First-principles data

Compound, Symmetry, Case, Functional, Remark, Result
Langmuir–Hinshelwood step CoCl* + H* → Co* + HCl* on Si-terminated CoSi₂(111), -, -, optB88-vdW//rev-vdW-DF2, the same calculation in rev-vdW-DF2 missed its lab check, activation energy E_a (reference: reactants adsorbed separately) 1.32 eV
amorphous InGaZnO₄ (a-InGaZnO₄), -, "Zn atom (bonded to 4 O; to 5 O without the defect; 2.50 Å from the defect) at an O vacancy holding one H (charge -1; as H on metal; the missing O was bonded to 2 In, 1 Ga and 1 Zn; nearest metals In at 1.6 Å, In at 2.0 Å, Zn at 2.2 Å, Ga at 3.3 Å and Ga at 3.4 Å)", DFT-r2SCAN, "such values missed their lab check; a learned potential made the glass; metals trap two of the electrons, and in HSE06 such forms are almost never as stable as charge +1", ⁶⁷Zn quadrupole coupling constant (C_Q) 35.6 MHz; asymmetry parameter η of the electric field gradient tensor 0.56
the reaction CH3F* → CH3* + F* on Si-terminated NiSi2(111), -, -, r2SCAN+rVV10//rev-vdW-DF2, the same calculation in rev-vdW-DF2 missed its lab check; a structure isn't fully relaxed, forward activation barrier from the adsorbed reactant 0.58 eV; transition-state energy referenced to the vapor-phase reactant 0.40 eV
bare Mo(110), -, "MoCl5 adsorbed on a full inhibitor layer of trimethylamine (bound by NMe3 → C3H8N* + ½ H2; 3.3 per nm²), less one molecule per cell,, 1.54 nm² cell", r2SCAN+rVV10, -, "d_min(Cl_molecule–Mo_surface) 2.48 Å; closest Mo···Mo contact between the adsorbed molecule and the surface 2.54 Å; z(Mo, precursor) − z(top heavy atom, undisturbed layer) -1.1 Å; Bader net charge of the adsorbate -2.09 e"
"SiCl4 adsorbed on AlN(0001), with three F for every four top Al atoms", -, "coverage 1.00 per nm², reacted: split into SiCl3 (on F) and Cl (on Al), 1 Si-Cl bond opened", rev-vdW-DF2//r2SCAN+rVV10, not checked against measurements; the slab has an unscreened polarization field; other products may be lower, "energy of reactive adsorption from the gas phase, negative for exothermic adsorption -1.31 eV"
decomposition of surface-bound WOF to surface-bound WO and fluorine adatom on W(110), -, -, rev-vdW-DF2, this method missed its lab check, forward activation barrier from the adsorbed reactant 1.25 eV
B₂H₆ adsorbed on amorphous Al₂O₃ (F: 7.2 nm⁻²), -, associative (non-dissociative) adsorption at 0.90 nm⁻², r2SCAN+rVV10, "not checked against measurements; one small patch, and a learned potential made the glass; the surface is metastable, as it has a lower form", E_ad (negative values indicate attraction to the surface) -0.57 eV
the reaction OBO* → BO* + O* on Ir(211), -, -, rev-vdW-DF2, not checked against measurements, "surface reaction energy ΔE, each adsorbate in its own cell 0.21 eV"
Zr-site Mn in free-standing 1T-ZrS₂ single layer, -, -, DFT-HSE06, "a hybrid suits the metal reservoir poorly; a lower bound, as the guest's own compounds aren't counted; not checked against measurements", "E^f[D^0] at the Zr-rich limit, with α-Mn as the Mn reservoir 3.89 eV; E^f[D^0] at the S-rich limit, with α-Mn as the Mn reservoir -1.41 eV"
gas-phase reaction [Y(SMe)3]2 → 2 Y(SMe)3, -, -, CCSD(T)//PBE0-D3(BJ), not checked against measurements, enthalpy of dissociation at 298 K 314.2 kJ/mol
the reaction CH3CH* → CH3* + CH* on Si-terminated NbSi2(10-12), -, -, harmonic transition-state theory on r2SCAN+rVV10//rev-vdW-DF2, the same calculation in rev-vdW-DF2 missed its lab check on barriers, log10 of the forward rate constant in s⁻¹ at 200 °C -7.2; log10 of the forward rate constant in s⁻¹ at 300 °C -3.7; log10 of the forward rate constant in s⁻¹ at 400 °C -1.1; log10 of the backward rate constant in site⁻¹ s⁻¹ at 300 °C and unit coverages -9.2
gas-phase dissociative electron attachment e⁻ + InCl3(NCMe) → InCl3⁻ + MeCN, -, NCMe: acetonitrile, ωB97M-V//ωB97X-D3(BJ), not checked against measurements, 0 K thermochemical threshold energy -1.49 eV
"slab model of the orthorhombic Pca21 Hf₀.₅Zr₀.₅O₂ (001) surface (free-standing, 6 cation layers)", -, "polar c axis, alternating Hf and Zr planes, 2 H₂O adsorbed on each surface per 26 Å² cell, surfaces labeled by the as-cut polarization", LDA on r2SCAN+rVV10 geometries, "not checked against measurements; the film left that phase as it relaxed, and what it became depends on the search", "surface excess energy per unit area relative to the parent crystal and gaseous H₂O at 0 K, averaged over both sides -0.722 J/m²; energy measured from the monoclinic (P21/c) bulk and a reservoir of free H₂O at 0 K -154.7 meV per cation"
"OH on H-terminated Si(110), all top-layer Si dangling bonds capped by H", -, associative (non-dissociative) adsorption at 0.80 nm⁻², ωB97M-V//r2SCAN+rVV10, not checked against measurements; a bond of the surface opens, E_ad (negative values indicate attraction to the surface) -2.17 eV
gas-phase dissociative electron attachment e⁻ + MeOH → CH2OH + H⁻, -, parent molecule: methanol, PBE0-D3(BJ)//ωB97X-D3(BJ), not checked against measurements, 0 K thermochemical threshold energy 3.32 eV
non-crystalline SiO₂ layer over a non-crystalline InGaZnO₄ underlayer, -, mean line of the regular O atoms inside the amorphous SiO2 in a stack, HSE06 ΔSCF, one small model of the interface; includes this model's interface dipole, E_B − ⟨E_B⟩ for O 1s (average taken inside the amorphous InGaZnO₄) 1.60 eV
detachment of (CH₃)₃CNH from the Mo center of Mo((CH₃)₃CNH)(NH₃)* yielding Mo(NH₃)* and (CH₃)₃CNH* on the Mo/N termination of β-Mo₂N(001), -, -, optB88-vdW//rev-vdW-DF2, the same calculation in rev-vdW-DF2 missed its lab check, forward activation barrier from the adsorbed reactant 0.75 eV
pristine monoclinic HfO₂(-111), -, "F atom (in F5W; bonded to W; F-W 1.84 Å) of reacted WF6 (split into F5W (on Hf and O) and F (on Hf)), 0.76 nm⁻² coverage", r2SCAN on r2SCAN+rVV10 geometries, other products may be lower, "F Bader charge (ground state) -0.57 e; F Bader charge (core-hole state, incl. hole charge) 0.06 e; Bader electrons gained by the adsorbate upon core-hole creation (overestimates the charge transfer) 0.35"
amorphous Si₃N₄ with surface densities of 4.3 NH₂ and 4.3 NH per nm², -, "reaction N-H* + MoOF4 → N-MoOF3* + HF, cell footprint 1.16 nm², gas pressure set to 10 Pa", transition-state theory on r2SCAN+rVV10, this method missed its lab check on sticking probabilities; an electron probably moves on adsorption; its edge-sharing tetrahedra may be unusually reactive; one patch of a glass that a learned potential made; the slab has a lower form; with estimated vibrations, "log10 of the site-normalized net reaction rate in s⁻¹ at 150 °C, with competing channels neglected 3.3; log10 of the site-normalized net reaction rate in s⁻¹ at 250 °C, with competing channels neglected 4.2; log10 of the site-normalized net reaction rate in s⁻¹ at 350 °C, with competing channels neglected 4.2; log10 of the site-normalized net reaction rate in s⁻¹ at 450 °C, with competing channels neglected 4.1"
interstitial O in amorphous In-Zn-O with an In/Zn atomic ratio of 1/3, -, "at a site where it rests at charge 0 as a peroxide ion, with O bonded to Zn at 1.94 Å, Zn at 2.09 Å, In at 2.42 Å, and O bonded to Zn at 2.01 Å, In at 2.16 Å, Zn at 2.50 Å", DFT-r2SCAN, "a learned potential made the glass; not checked against measurements, and a related check on crystals missed; a single hole may be bound too weakly; one site in one model", effective correlation energy U -0.03 eV
gaseous LaCl3(OMe2), -, -, PBE0-D3(BJ), -, r(La-Cl) between the central atom and the ligand 2.605 Å; r(La-O) between the central atom and the ligand 2.475 Å; IAO partial charge of the central La atom 1.14 e; QTAIM atomic charge q(La) at the central atom 2.12 e
wurtzite GaN with Zn on 16.7% of the cation sites and Hf on 16.7% of the cation sites, -, "stress-free, one quasi-random Ga32Zn8Hf8N48 cell", DFT-HSE06, this method missed its lab check, calculated energy gap (counting any defect levels) 2.54 eV
amorphous oxide of Ga and Zn in the atomic ratio 1:5, -, "Ga atom (with a share of the trapped electrons; neighbours O at 1.84, 1.89 and 1.95 Å; nearest metal Zn at 2.34 Å; 2.46 Å from the defect) at an O vacancy holding one H (charge -1; as H on metal; the missing O was bonded to 2 Ga and 1 Zn; nearest metals Ga at 1.7 Å, Zn at 1.8 Å, Ga at 2.5 Å, Zn at 3.1 Å and Zn at 3.3 Å)", DFT-r2SCAN, "not checked against measurements; a learned potential made the glass; metals trap two of the electrons, and in HSE06 such forms are almost never as stable as charge +1; without the cell's charged background, about 0.2 eV higher per unit of positive charge; with the core hole its sign may differ", initial-state gallium 1s core-electron binding energy minus its mean value in the film without defects 0.05 eV; initial-state Ga 1s core-level binding energy shift relative to the same atom in the defect-free structure 0.02 eV
"hexafluoroacetylacetone (enol) adsorbed on Si0.5Ge0.5(100)-(2×1), with one Cl on each dimer atom", -, associative (non-dissociative) adsorption at 0.82 nm⁻², HSE06-D3//r2SCAN+rVV10, not checked against measurements; one random arrangement of the alloy, E_ad (negative values indicate attraction to the surface) -0.37 eV
Al(N(CH₃)₂)_ads → Al_ads + N(CH₃)₂_ads on Al₃Ta(110) (Al termination), -, -, harmonic transition-state theory on optB88-vdW//rev-vdW-DF2, the same calculation in rev-vdW-DF2 missed its lab check on barriers, log10 of the forward rate constant in s⁻¹ at 200 °C 10.3; log10 of the forward rate constant in s⁻¹ at 300 °C 11.0; log10 of the forward rate constant in s⁻¹ at 400 °C 11.4; log10 of the backward rate constant in site⁻¹ s⁻¹ at 300 °C and unit coverages 7.3
the aqueous cleavage of the Si-Ge bond of Si(GeH3)(OH)2-GeH3 (a cluster model of SiGe) by water, -, "3 further explicit waters, in pure water, associative path", r2SCAN-D4/SMD//B3LYP-D4, "this method missed its lab check; in ωB97M-V/SMD it lies below a neighboring minimum, so is no barrier from that side", "Gibbs free energy of the first transition state (Si-O bond formation and H transfer) relative to the separated reactants at 25 °C 56.2 kJ/mol; ΔG(TS3, H transfer) vs. separated reactants at 25 °C 30.0 kJ/mol"
Li₂AgSn, F-43m, -, r2SCAN + spin-orbit coupling, not checked against measurements, "ρ₀ × λ, isotropic constant electron mean free path 12.4 ×10⁻¹⁶ Ω m²"
aqueous cleavage of the Hf-O bond of Hf(OH)3-OAl(OH)2(H2O) (a cluster model of doped or mixed HfO2) by F⁻, -, "1 M etchant, 3 more waters treated explicitly, bond from the metal to the incoming group forms first", r2SCAN-D4/SMD//B3LYP-D4, "this method missed its lab check; the metal has fewer neighbors than in many solids, so may react far more easily than its film; the metal may hold too few waters; ωB97M-V's barriers on metals are below measured ones; forms with a further bridge, which can be much lower, were left out", Gibbs free energy barrier at 25 °C (largest rise from the reactants or any preceding minimum) 49.2 kJ/mol; decadic logarithm of the Eyring–Polanyi rate per bond in s⁻¹ at 25 °C with etchant at 1 mol dm⁻³ 4.2
"initially bare cubic TaN(100), after replacing 1.3 N per nm² by O", -, "reaction N(surface) + 1/2 O2(g) → O(surface) + 1/2 N2(g), periodic surface cell, 0.77 nm² in area", RPBE//r2SCAN+rVV10, "not checked against measurements; a rebuilt layer, which a real surface needn't reach; r2SCAN+rVV10's magnetism here may be an artefact; the starting surface has a lower form", average ΔE of reaction over the coverage range from zero to the present coverage -3.07 eV
amorphous SiO2 with 4.1 OH per nm², -, "bis(tert-butylimido)bis(dimethylamido)molybdenum adsorbed, 1.45 nm² cell", r2SCAN+rVV10, not checked against measurements; one patch of a glass that a learned potential made; the slab has a lower form, "adsorption energy of the intact molecule, negative when bound -1.36 eV"
isolated neutral Hg–Bi atom pair, -, "lowest state found, E(AB) − E(A) − E(B)", scalar-relativistic LDA, not checked against measurements, energy relative to the separated atoms at R = 1 Å 423.6 eV; energy relative to the separated atoms at R = 1.1 Å 271.6 eV
As2Se3, C2/m, "Mo on As's site, on the 4i site with 6 Se neighbours at a mean 2.68 Å", DFT-HSE06, this method missed its lab check on levels, "0–0 transition energy for electron capture starting from charge state +1 0.74 eV; E_rel (e⁻ capture at q = +1) 0.15 eV; mean phonon energy E_ph for capture of an electron by the +1 charge state 21 meV; Huang–Rhys factor S (lower bound, electron capture, q = +1) 7.1; configuration-coordinate crossing-point barrier for electron capture by the +1 charge state 0.58 eV; photoluminescence peak energy for radiative recombination of a conduction-band electron with the defect in charge state +1 0.59 eV"